DFT results

| compound | symmetry | case | method | work function [eV] |
|---|---|---|---|---|
| CaNiSi2 | Cmcm | (110) surface, no spin | PBEsol | 3.13 |
| (211)-oriented Mo<sub>3</sub>Zn<sub>2</sub>N surface | P4<sub>1</sub>32, cubic | - | r2SCAN | 4.08 |
| (031)-oriented PtAg<sub>2</sub> surface | Immm, orthorhombic | - | r2SCAN+rVV10 | 4.98 |
| (201)-oriented Pt<sub>8</sub>GaAs surface | P4/m, tetragonal | - | r2SCAN+rVV10 | 5.10 |